Calculations on a surface In atom (bonded to 4 O, and to 2 F of the adsorbate; 1.3 Å below the adsorbate-free surface's top heavy atom) beside reacted MoF6 (turned into F6MoO (with O from the slab, on In and Zn)) on amorphous InGaZnO4 with 6.9 OH per nm² (coverage 0.86 per nm²) with r²SCAN+rVV10 (remark: one small patch, and a learned potential made the glass; the surface is metastable, as it has a lower form; other products may be lower) yield a shortest In–O bond length of 2.02 Å, a longest In–O bond length of 2.26 Å, a shortest In–F_ads bond distance of 2.26 Å and a longest In–F bond length to the adsorbate of 2.31 Å.